Computed values

LiNbO3-type ZnSnO3 (R3c), (11-20) surface by DFT-r2SCAN => IP 7.2 eV
Mg$_9$Ge$_2$S$_8$(11-20) (R3m, #160) by DFT-r2SCAN => IP 4.5 eV
IrOsSbTeSeS(0 0 1) (P2$_1$, #4) by r2SCAN+rVV10 => IP 5.2 eV
2H-tin disulfide(0001) by r2SCAN+rVV10 => IP 7.1 eV; vs lab value: SnS2 (P-3m1): ionisation energy = 6.44 eV (single crystal, 300 K, slight surface contamination, possible band bending, XPS)
vanadium dioxyfluoride (VO$_2$F) (P2$_1$/c, #14), (1 0 0) surface by r2SCAN+rVV10 => IP 9.0 eV
Bi$_3$O$_3$(AsO$_4$) (R3m, #160), (11-20) surface by DFT-r2SCAN => IP 6.0 eV
w-boron nitride(11-20) by DFT-r2SCAN => IP 7.0 eV
BaSrCaMgSi$_2$O$_8$(11-20) (P3m1, #156) by DFT-r2SCAN => IP 6.0 eV
Sr$_3$Pt$_2$O$_7$(1 0 0) (Cmc2$_1$, #36) by DFT-r2SCAN => IP 2.9 eV
FeAl3Sb4 (P-4m2), (114) surface by DFT-r2SCAN => IP 4.9 eV
barium uranate (BaUO$_4$) (Pbcm, #57), (1 0 2) surface by r2SCAN+rVV10 => IP 5.8 eV
Ga$_4$Al$_2$O$_9$(1 0 0) (C2/m, #12) by DFT-r2SCAN => IP 7.1 eV
HfSn$_2$O$_6$(1 0 0) (Pmma, #51) by DFT-r2SCAN => IP 7.6 eV
ScGeTe$_3$(0001) (R-3, #148) by r2SCAN+rVV10 => IP 5.6 eV
Mg$_2$ZnS$_3$(1 1 0) (Cmc2$_1$, #36) by DFT-r2SCAN => IP 6.7 eV
SrBiO3 (P21/c), (010) surface by DFT-r2SCAN => IP 5.2 eV
Cs$_4$AsF$_3$(1 1 1) (Cmcm, #63) by r2SCAN+rVV10 => IP 1.6 eV
magnesium metasilicate (MgSiO$_3$) (P-1, #2), (0 1 1) surface by DFT-r2SCAN => IP 7.1 eV
K$_2$MgHg$_2$S$_4$(0 1 1) (Ibam, #72) by r2SCAN+rVV10 => IP 5.8 eV
LaYSe$_3$(0 1 1) (Pnma, #62) by r2SCAN+rVV10 => IP 5.5 eV
LuCuO2 (P63/mmc), (10-10) surface by DFT-r2SCAN => IP 4.9 eV
Ca$_2$LaGeS$_4$Cl$_3$(1 1 0) (Cmc2$_1$, #36) by DFT-r2SCAN => IP 6.6 eV
CsAgHfTe2S (P21/m), (10-1) surface by r2SCAN+rVV10 => IP 1.6 eV
aluminum selenide (Al$_2$Se$_3$) (Cc, #9), (0 1 0) surface by DFT-r2SCAN => IP 5.9 eV
RaPb$_2$TeSe$_2$(01-12) (P-3m1, #164) by DFT-r2SCAN => IP 4.5 eV
Mg$_2$Cd$_8$Be$_{10}$Se$_{15}$S$_5$(0 1 0) (Pc, #7) by r2SCAN+rVV10 => IP 6.2 eV
AgNbO$_2$F$_2$(0 1 0) (Cmmm, #65) by DFT-r2SCAN => IP 7.2 eV
CaTe$_2$O$_5$(1 0 0) (P2$_1$/c, #14) by DFT-r2SCAN => IP 7.0 eV
Ba3AuO4 (I4/mmm), (112) surface by r2SCAN+rVV10 => IP 2.7 eV
2H-vanadium diselenide(0001) (P6$_3$/mmc, #194) by r2SCAN+rVV10 => IP 5.9 eV
HfTiO4 (P2/c), (11-1) surface by DFT-r2SCAN => IP 7.5 eV
K$_4$Cu$_2$Te$_2$S(1 1 1) (Pbcn, #60) by DFT-r2SCAN => IP 3.4 eV